Ce<sub>5</sub>Nb<sub>2</sub>O<sub>12</sub> (C2/m) was studied in DFT (PBEsol), where its energy to lift an f electron into the empty bands, in the Hubbard-I limit equals 3.0 eV.